First-principles data

compound, symmetry, theory, remark, result, lab value
YAH (yttrium orthoaluminate), -, r²SCAN, -, density 4.63 g/cm³; energy above competing phases 113 meV/atom; cohesive energy 6.77 eV/atom, "YAlO3 (perovskite, Pnma): density = 5.35 g/cm³ (from unit-cell volume)"
L21 Mn2TiSi, -, r²SCAN, -, bulk modulus 215 GPa, -
Y2BiSbTe2, "P4/nmm, tetragonal", r²SCAN+rVV10, -, volume 29 Å³ per atom, -
BeB2Se4, I-4, DD-r²SCANH with spin-orbit coupling, -, calculated band gap 3.0 eV, -
potassium auride (KAu), "P6_3/mmc, hexagonal", HSE06, -, calculated band gap 0.0 eV, -
Li2Ca2GaAlN4, "P2_1, monoclinic", HSE06, -, calculated band gap 3.9 eV, -
Fe3Rh2, "I4/mmm, tetragonal", r²SCAN, -, volume 13 Å³ per atom, -
Hf2TlC, "P6_3/mmc, hexagonal", PBEsol, -, phonon-limited resistivity at 300 K 11 μΩ cm, -
Ba4CaSb3O12, "Im-3m, cubic", r²SCAN, -, density 6.43 g/cm³; energy above competing phases 45 meV/atom; cohesive energy 5.06 eV/atom; states at Fermi level 0.10 per eV per atom, -
Zn4Zr3TiN8, P3m1, PBEsol, -, bulk modulus 191 GPa, -
Si2CS2, I-4m2, r²SCAN+D4, -, volume 16 Å³ per atom, -
Ca3GeO, "Pnma, orthorhombic", r²SCAN, -, "electronic permittivity 12.95; lowest optical vibration at Γ 27 cm⁻¹; highest vibration at Γ, with the longitudinal shift 429 cm⁻¹; mean frequency of the polar vibrations 136 cm⁻¹", -
NaNb2CS2, "P6_3/mmc, hexagonal", PBEsol, -, volume 15 Å³ per atom, -
Lu4Al2O9, P21/c, r²SCAN, -, bulk modulus 151 GPa, -
titanium orthosilicate (TiSiO4), "I4_1/amd, tetragonal", r²SCAN+U, -, formation energy -3.1 eV per atom, -
Ca2YCu, Cmcm, r²SCAN, -, volume 32 Å³ per atom, -
In7As5S3, "Cm, monoclinic", r²SCAN+rVV10, -, lattice thermal conductivity in its best direction at 300 K by the Boltzmann equation in r2SCAN 7.25 W/(m K); share of the lattice thermal conductivity in r2SCAN with dispersion forces at 300 K that is left in grains of 50 nm 34 %, -
Ba3NiO4, R-3, r²SCAN+U, without LO-TO splitting, highest zone-center phonon 581 cm⁻¹, -
Si4BC4P, "R3m, rhombohedral", HSE06, -, "complexity factor of the holes in HSE06 2.6; hole mass in HSE06, in the lightest direction 0.49 mₑ; least vertical distance from the holes' band to the next, near its edge, in HSE06 0.03 eV; assured complexity factor of the holes in HSE06 2.6; assured density-of-states mass of the holes in HSE06 1.39 mₑ", -
SmRhS3, "Pnma, orthorhombic", r²SCAN, 4f moments left out, magnetic moment 0.0 μB per atom, -
Mg2Hf2Te4IBr3, P3m1, HSE06, -, calculated least direct gap 1.12 eV, -
MoB3As5, "P3m1, trigonal", r²SCAN, -, calculated band gap 0.0 eV, -
LaAg3Zn2, "P6/mmm, hexagonal", r²SCAN, -, magnetic moment 0.0 μB per atom, -
Cu7O8, "Immm, orthorhombic", r²SCAN, -, magnetic moment 0.1 μB per atom, -